| formula | space group | theory | result |
|---|---|---|---|
| RuNiLa2O6 | P21/c, No. 14 | r2SCAN | computed band gap 0.2 eV |
| SrCuScSe3 | Cmcm | r2SCAN+rVV10 | mass per unit volume 5.36 g/cm3; ΔE vs. competing phases -33 meV per atom; cohesive energy 4.77 eV/atom |